DFT results

[DFT (PBEsol)] Mn₂AlGa₅ (C222): mixing energy relative to MnAl₃ and MnGa₃ in the I4/mmm structure = -11.25 meV atom⁻¹, νH = 0.319, vL (polycrystal) = 4.897 km/s, isotropic aggregate VS = 2.524 km/s, Debye temperature ΘD from the average sound velocity = 350.6 K